r2SCAN meta-GGA predicts that Hf2Nb2CoNiGe4 [Cm] has an average distance from Ni to its 4 nearest neighbors of 2.335 Å and an average distance from Co to its 4 nearest neighbors of 2.323 Å.
r2SCAN meta-GGA predicts that NbW₃CoNi₃Ge₄ [Pm] has an average distance from Ni to its 4 nearest neighbors of 2.327 Å and an average distance from Co to its 4 nearest neighbors of 2.317 Å.